Formula	Symmetry	Case	Theory	Remark	Result
ordered Ga0.5Al0.5N	P3m1	O_N, on the 1b lattice site, (x, y, z) = (1/3, 2/3, 0.87)	HSE06 hybrid DFT	further charges may be stable	transition level above valence band (+1/-1) 4.15 eV; transition level below conduction band (+1/-1) 0.06 eV
BaInAlTe4	P4/nbm	V_Al (q = 0), Al-rich	r2SCAN+rVV10	-	unrelaxed formation energy 4.10 eV; change of net moment 1 μB
Ti4CN3	Pm-3m	vacancy-mediated nitrogen self-diffusion, path: the easiest	r2SCAN on a learned potential's paths	-	migration barrier 4.01 eV
Mg3WO6	R-3	Al on Mg's site	r2SCAN with HSE06 band edges	-	emission width at 300 K (hole capture at charge 0) 0.69 eV
rock-salt magnesia	-	nearest-neighbor Sc_Mg–Sc_Mg pair	HSE06 hybrid DFT	shallow levels aren't counted	highest stable charge 2 e; lowest stable charge 0 e
Ti2VSe6	C2/m	-	r2SCAN+rVV10	-	exfoliation energy 19.9 meV/Å²; exfoliation energy 70 meV/atom; exfoliation energy from a better stacking 22.1 meV/Å²; layer states at Fermi level 0.30 per eV per atom; layer work function 5.71 eV
low-temperature monoclinic barium bismuthate(1 0 -1) surface	P2_1/c	terminated by a half-occupied layer of O, with O beneath, from the bulk band edges	HSE06 hybrid DFT	-	ionization energy 4.8 eV
Ta6Fe7(10-11) surface	R-3m	Ta-terminated, with 2 Fe beneath and, on the other side, Ta-terminated, with Fe beneath	r2SCAN meta-GGA	-	mean surface energy 2.95 J/m²; mean tensile surface stress averaged over directions 2.1 N/m
CaMg2As2	P-3m1	Ca_i	r2SCAN with HSE06 band edges	further charges may be stable	transition level above valence band (+2/+1) 1.80 eV; transition level below conduction band (+2/+1) 0.11 eV; transition level above valence band (+1/0) 1.88 eV; transition level below conduction band (+1/0) 0.03 eV
YWB4	Pbam	interstitial H, in the growth that favours it most	r2SCAN with HSE06 band edges	-	formation energy with Fermi level at valence band top (charge +1) 1.36 eV; formation energy with Fermi level at valence band top (charge 0) 1.78 eV
CaMg2Bi2	P-3m1	V_Bi	r2SCAN+rVV10 with HSE06 band edges	-	zero phonon line (hole capture at charge 0) 0.74 eV; relaxation energy (hole capture at charge 0) 0.28 eV; mean phonon energy (hole capture at charge 0) 19 meV; lower bound on the Huang Rhys factor (hole capture at charge 0) 14.5; classical barrier to nonradiative capture (hole capture at charge 0) 0.19 eV; emission peak if radiative (hole capture at charge 0) 0.46 eV
β′-arsenic(III) telluride	-	interchange of one As atom and one Te atom, charge: 0	r2SCAN+rVV10	-	energy to exchange two nearby atoms 0.56 eV